First-principles data

1. the second transition state in the aqueous cleavage of the Si-Cl bond of Si(SiH3)3-Cl (a cluster model of silicon after a halogen's etch) by acid hydrolysis with H3O⁺, 4 further explicit waters, etchant at 1 mol/L, associative path; at this point: Si-Cl breaks and 2 H transfers: ωB97M-V/SMD//B3LYP-D4 Si–Cl(leaving group) Wiberg bond index 0.18, IAO partial charge of the central Si 0.39 e, IAO charge q(Cl) of the leaving atom -0.67 e